compound  space group  system  functional  remark  result
monoclinic Au2In2O3S3  C2, #5  (100)-plane biaxial strain: -1%  GGA-PBEsol  -  unit-cell edge length a 13.17 Å; b 3.999 Å; lattice parameter c 8.268 Å; theoretical density 7.343 g/cc; average nearest-neighbor distance ⟨d_NN⟩ 2.082 Å; d_min(O–first shell) 2.062 Å
trigonal In2NSb  P3m1, #156  -  SCAN  doubtful  average Fermi velocity 3.737 10⁵ m/s
hexagonal As2LaRu3  P6/mmm, #191  (0001)-plane biaxial strain: -0.8%  GGA-PBEsol  -  D(E) averaged from about 0.2 eV below to about 0.2 eV above E_F 0.654 states/eV per atom; mean in-plane stress (negative in compression) -2.214 GPa
trigonal Al2Ga5InS8  P3m1, #156  -  PET-OMAD-S+D3(BJ) (machine-learned potential)  -  incompressibility 42 GPa
γ′-CFe4  -  in the ferromagnetic phase  GGA-PBE  -  net magnetic moment μ 1.62 μB/atom
monoclinic CoLiNaO4Ti  Cm, #8  +1.5% [001]/[010] shear strain  PW91  -  net magnetic moment μ 0.38 μB/atom
monoclinic Ge2PbSi  Cm, #8  -  GGA-PBEsol  -  volume 26.6 A^3/atom
tetragonal BrCs6IO2  P4/mmm, #123  -  SevenNet-0 (machine-learned potential)  -  elastic stiffness c44 6.66 GPa